Calculated properties

Compound; System; Method; Remark; Energy per atom relative to the bulk metal [eV]; Binding energy per atom against free atoms (positive if bound) [eV]
3-atom copper cluster on the (111) surface of silicon, each top Si atom capped by one H; most stable cluster geometry obtained, surface reaction not included; r2SCAN+rVV10; "this method missed its lab check; rests on an intact structure that is metastable against reacting with the surface"; 1.81; 2.33